r2SCAN run on ZrTaC (space group Pmmn) (remark: metallic, and in good metals electrons carry most of the heat) finished: bulk over shear modulus = 1.94, longitudinal sound speed = 5.42 km/s, transverse sound speed = 3.00 km/s, mean sound speed = 3.34 km/s, Debye temperature = 398 K, minimum lattice thermal conductivity = 1.0 W/(m K)
r²SCAN+rVV10 run on C6H8N10 (space group No. 14) finished: bulk over shear modulus = 1.66, longitudinal sound speed = 4.54 km/s, transverse sound speed = 2.63 km/s, mean sound speed = 2.91 km/s, Debye temperature = 411 K, minimum lattice thermal conductivity = 1.2 W/(m K)
r2SCAN run on TiPdPt (space group Pnma) (remark: metallic, and in good metals electrons carry most of the heat) finished: bulk over shear modulus = 3.60, longitudinal sound speed = 4.66 km/s, transverse sound speed = 2.10 km/s, mean sound speed = 2.37 km/s, Debye temperature = 284 K, minimum lattice thermal conductivity = 0.80 W/(m K)
r²SCAN+rVV10 run on vanadium telluride VTe2 (space group No. 12) (remark: metallic, and in good metals electrons carry most of the heat) finished: bulk over shear modulus = 1.81, longitudinal sound speed = 3.13 km/s, transverse sound speed = 1.77 km/s, mean sound speed = 1.97 km/s, Debye temperature = 198 K, minimum lattice thermal conductivity = 0.42 W/(m K)